Simulation summary

an O vacancy with added S near the interface of amorphous Al2O3 on amorphous InGa3Zn2O8, 0.7 Å into the amorphous Al2O3 from interface 1 | HSE06 hybrid DFT (remark: one site in one model; a lower structure may be missing; not checked against measurements) | binding energy (positive if bound) relative to a free S atom (Fermi level at the CBM of amorphous InGa3Zn2O8): 3.08 eV
an O vacancy with added S near the interface of amorphous Al2O3 on amorphous InGaZnO4, 2.0 Å into the amorphous Al2O3 from interface 1 | r2SCAN meta-GGA (remark: one site in one model; not checked against measurements) | binding energy (positive if bound) relative to a free S atom (charge +1 before and after): 3.24 eV | binding energy (positive if bound) relative to a free S atom (charge 0 before and after): 4.37 eV
S-decorated O vacancy near the interface of amorphous HfO<sub>2</sub> on amorphous InGaZnO<sub>4</sub>, distance from interface 1 into the amorphous InGaZnO<sub>4</sub>: 0.8 Å | r2SCAN meta-GGA (remark: one site in one model; a nearby site is lower; a lower state of another sort isn't counted; includes a wider rearrangement of the stack; a lower structure may be missing; the passivant doesn't stay bonded at the defect; not checked against measurements) | binding energy (positive if bound) relative to a free S atom (Fermi level at the VBM of amorphous InGaZnO4): 5.63 eV | binding energy (positive if bound) relative to a free S atom (Fermi level at mid-gap of amorphous InGaZnO4): 4.12 eV
SiO<sub>2</sub>/Si(001), Si dangling bond (backed by three Si, a model of the Pb1 centre) with added S near the interface, 0.7 Å deep in Si, measured from interface 2 | r2SCAN meta-GGA (remark: one site in one model; the site was built around H, so may be tight; a lower structure may be missing; the passivant also bonds to other atoms; not checked against measurements) | binding energy (positive if bound) relative to a free S atom (charge +1 before and after): 3.85 eV | binding energy (positive if bound) relative to a free S atom (charge 0 before and after): 3.46 eV | binding energy (positive if bound) relative to a free S atom (Fermi level at the VBM of Si): 3.47 eV
an O vacancy with added S near the interface of amorphous SiO2 on amorphous InGaZnO4 (model 2), 1.7 Å into the amorphous SiO2 from interface 1 | HSE06 hybrid DFT (remark: one site in one model; a nearby site is lower; a lower state of another sort isn't counted; includes a wider rearrangement of the stack; not checked against measurements) | binding energy (positive if bound) relative to a free S atom (charge +1 before and after): 4.16 eV
S-decorated O vacancy near the interface of amorphous HfO<sub>2</sub> on amorphous InGaZn<sub>4</sub>O<sub>7</sub>, distance from interface 1 into the amorphous InGaZn<sub>4</sub>O<sub>7</sub>: 0.6 Å | HSE06 hybrid DFT (remark: one site in one model; not checked against measurements) | binding energy (positive if bound) relative to a free S atom (charge +1 before and after): 3.25 eV | binding energy (positive if bound) relative to a free S atom (charge 0 before and after): 4.78 eV
an O vacancy with added S near the interface of SiO2 on Si3N4, 0.2 Å into the amorphous Si3N4 from interface 1 | HISS (remark: one site in one model; not checked against measurements) | binding energy (positive if bound) relative to a free S atom (charge 0 before and after): 4.17 eV | binding energy (positive if bound) relative to a free S atom (Fermi level at mid-gap of amorphous Si3N4): 4.17 eV
S-decorated O vacancy near the interface of amorphous Al<sub>2</sub>O<sub>3</sub> on amorphous In<sub>3</sub>GaZn<sub>2</sub>O<sub>8</sub>, distance from interface 1 into the amorphous In<sub>3</sub>GaZn<sub>2</sub>O<sub>8</sub>: 0.4 Å | r2SCAN meta-GGA (remark: one site in one model; a lower structure may be missing; includes a wider rearrangement of the stack; not checked against measurements) | binding energy (positive if bound) relative to a free S atom (charge +2 before and after): 2.17 eV
N vacancy complexed with added sulfur near the interface of a Si<sub>3</sub>N<sub>4</sub> film with its Si(001) substrate, 0.1 Å deep in Si, measured from interface 1 | HISS (remark: one site in one model; not checked against measurements) | binding energy (positive if bound) relative to a free S atom (charge +1 before and after): 6.41 eV | binding energy (positive if bound) relative to a free S atom (charge 0 before and after): 5.41 eV | binding energy (positive if bound) relative to a free S atom (charge -1 before and after): 4.89 eV | binding energy (positive if bound) relative to a free S atom (Fermi level at the VBM of Si): 6.41 eV | binding energy (positive if bound) relative to a free S atom (Fermi level at mid-gap of Si): 6.24 eV | binding energy (positive if bound) relative to a free S atom (Fermi level at the CBM of Si): 5.30 eV
S-decorated O vacancy near the interface of amorphous HfO<sub>2</sub> on amorphous In<sub>2</sub>O<sub>3</sub>, distance from interface 1 into the amorphous In<sub>2</sub>O<sub>3</sub>: 0.6 Å | HISS (remark: one site in one model; a lower structure may be missing; includes a wider rearrangement of the stack; not checked against measurements) | binding energy (positive if bound) relative to a free S atom (charge +2 before and after): 2.37 eV